When the beryllium ZIF whose ligands have Cl, H and H at positions 2, 4 and 5, respectively is calculated with PBE-D3, the relative static permittivity ε_r(0) is 2.21, the mass density is 1.10 g/cm3 and the largest cavity diameter is 9.31 Å.
We ran PBE-D4 on the cadmium ZIF whose ligands have Cl, H and H at positions 2, 4 and 5, respectively and found that its relative static permittivity ε_r(0) is 2.08, its mass density is 1.06 g/cm3 and its largest cavity diameter is 12.4 Å.
When the beryllium ZIF whose ligands have F, N and N at positions 2, 4 and 5, respectively is calculated with PBE-D4, the relative static permittivity ε_r(0) is 1.91, the mass density is 0.963 g/cm3 and the largest cavity diameter is 10.5 Å.
We ran the DFT code (rVV10) on the beryllium ZIF whose ligands have Cl, F and F at positions 2, 4 and 5, respectively and found that its relative static permittivity ε_r(0) is 2.27, its mass density is 1.46 g/cm3 and its largest cavity diameter is 8.76 Å.